a-InGaZnO4 at a low density of 5.53 g/cm³, O atom (neighbours Ga at 1.87 Å (which has 4 O), Zn at 1.89 Å (4 O), In at 2.06 Å (5 O); 3.23 Å from the defect) at an O vacancy (charge 0; the missing O was bonded to 1 Ga and 3 Zn; nearest metals Zn at 1.7 Å, Ga at 1.8 Å, Zn at 2.2 Å, Zn at 3.3 Å and Zn at 3.5 Å); HSE06 on r²SCAN geometries (remark: such values missed their lab check; a learned potential made the glass); C_Q (e²qQ/h) of ¹⁷O 3.94 MHz; EFG asymmetry parameter η 0.28